DFT results

Task: estimate the TASK result for a Si vacancy near the interface of nitrided SiO2 on the polar faces of 4H-SiC (interface 1, nitrided SiO2 against the Si face ((0001)) of 4H-SiC, 3.2 Å into the 4H-SiC) (remark: one site in one model; the defect moves or rebonds away from this site; its rebonding leaves an atom further out short of a bond; the same calculation in HSE06 missed its lab check).
Answer: transition level above valence band of 4H-SiC (+2/+1) 0.73 eV and transition level above valence band of 4H-SiC (+1/-1) 1.34 eV